| compound | space group | system | functional | electronic DOS in a window of about ±0.4 eV centered on the Fermi energy [states/eV per atom] |
|---|---|---|---|---|
| hexagonal intermetallic Cu₃In | P6₃/mmc, No. 194 | Mg incorporated on the In sublattice (Mg_In), 1 in every 6 substituted | r²SCAN | 0.305 |
| hexagonal scandium vanadium boride ScV₂B₆ | P6/mmm, No. 191 | neutral vacancy on the vanadium sublattice (v_V), 27 atoms per supercell | MVS | 0.223 |